Computed values

HSE06 run on Ge4Sn4Se3STe4 (Pm) (remark: doubtful: it includes the strain energy of another functional's geometry) finished: mixing enthalpy with respect to R3m GeSnSTe and R3m GeSnSeTe = -0.281 meV atom⁻¹